{"compound": "adatom of sulfur on the (10-10)-oriented ruthenium surface", "system": "1.4 S atoms/nm², most stable site", "method": "rev-vdW-DF2", "vibrational frequency of S in the fixed host (lowest of three modes) [cm⁻¹]": 166, "vibrational frequency of S in the fixed host (middle of three modes) [cm⁻¹]": 168, "vibrational frequency of S in the fixed host (highest of three modes) [cm⁻¹]": 326}
{"compound": "transition state of S penetration into the ferromagnetic Co(0001) surface", "system": "2.1 S atoms/nm², between its most stable site on the surface and that 2.15 to 4.3 Å deep", "method": "rev-vdW-DF2", "remark": "the saddle leads to a state with a displaced host atom", "vibrational frequency of S in the fixed host (lower of two modes across the path) [cm⁻¹]": 193, "vibrational frequency of S in the fixed host (higher of two modes across the path) [cm⁻¹]": 384}